DFT results

tetragonal TaRhAuZn [P4mm] was studied in r²SCAN, where its mean Ta Bader volume equals 14.0 Å³, its mean Rh Bader volume equals 16.9 Å³, its mean Au Bader volume equals 19.7 Å³ and its mean Zn Bader volume equals 11.2 Å³.
orthorhombic Ti2TaW [Imma] was studied in r²SCAN, where its mean Ti Bader volume equals 13.0 Å³, its mean Ta Bader volume equals 19.3 Å³ and its mean W Bader volume equals 22.8 Å³.
trigonal RbKAu2Te2 [P-3m1] was studied in r²SCAN+rVV10, where its mean Rb Bader volume equals 27.7 Å³, its mean K Bader volume equals 20.9 Å³, its mean Au Bader volume equals 31.9 Å³ and its mean Te Bader volume equals 38.4 Å³.
Within r²SCAN, SrCaPt2Zn2 [P-3m1] is found to have a mean Sr Bader volume of 19.3 Å³, a mean Ca Bader volume of 13.2 Å³, a mean Pt Bader volume of 31.8 Å³ and a mean Zn Bader volume of 18.0 Å³.
Within r²SCAN, monoclinic Ta6Nb2Au [C2/m] is found to have a mean Ta Bader volume of 17.6 Å³, a mean Nb Bader volume of 16.3 Å³ and a mean Au Bader volume of 22.6 Å³.
Within r²SCAN+U, triclinic CoFe(PO4)2 [P1] is found to have a mean Co Bader volume of 8.4 Å³, a mean Fe Bader volume of 7.5 Å³, a mean P Bader volume of 2.8 Å³ and a mean O Bader volume of 14.8 Å³.
Within r²SCAN+U+rVV10, bobjonesite (VO(SO4)·3H2O) is found to have a mean V Bader volume of 7.5 Å³, a mean H Bader volume of 1.6 Å³, a mean S Bader volume of 3.4 Å³ and a mean O Bader volume of 16.0 Å³.
monoclinic Sc5Cu2 [C2/c] was studied in r²SCAN, where its mean Sc Bader volume equals 14.9 Å³ and its mean Cu Bader volume equals 33.3 Å³.
cubic CoIrZnAl [F-43m] was studied in r²SCAN, where its mean Co Bader volume equals 12.9 Å³, its mean Ir Bader volume equals 23.1 Å³, its mean Zn Bader volume equals 10.2 Å³ and its mean Al Bader volume equals 5.0 Å³.
tetragonal ScCoRh2B [P4/mmm] was studied in r²SCAN, where its mean Sc Bader volume equals 10.1 Å³, its mean Co Bader volume equals 12.8 Å³, its mean Rh Bader volume equals 17.8 Å³ and its mean B Bader volume equals 6.6 Å³.
Within r²SCAN, Zr2CuGa2 [C2/m] is found to have a mean Zr Bader volume of 16.1 Å³, a mean Cu Bader volume of 16.1 Å³ and a mean Ga Bader volume of 19.6 Å³.
Within r²SCAN+rVV10, K2BaMgSb2 [Pmc21] is found to have a mean K Bader volume of 24.5 Å³, a mean Ba Bader volume of 30.1 Å³, a mean Mg Bader volume of 9.6 Å³ and a mean Sb Bader volume of 61.8 Å³.
SnB12H12 [C2/c] was studied in r²SCAN, where its mean Sn Bader volume equals 21.6 Å³, its mean B Bader volume equals 6.6 Å³ and its mean H Bader volume equals 10.6 Å³.
Li6Sr3Nb2O11 [Pmma] was studied in r²SCAN, where its mean Li Bader volume equals 3.0 Å³, its mean Sr Bader volume equals 15.8 Å³, its mean Nb Bader volume equals 9.6 Å³ and its mean O Bader volume equals 15.5 Å³.
Within r²SCAN+rVV10, Ag6TaVSe8 [P-4m2] is found to have a mean Ag Bader volume of 23.2 Å³, a mean Ta Bader volume of 15.2 Å³, a mean V Bader volume of 10.9 Å³ and a mean Se Bader volume of 34.9 Å³.
triclinic CsMo4O4(P3O10)(P2O7)2 [P-1] was studied in r²SCAN+U, where its mean Cs Bader volume equals 37.7 Å³, its mean Mo Bader volume equals 9.8 Å³, its mean P Bader volume equals 2.8 Å³ and its mean O Bader volume equals 16.5 Å³.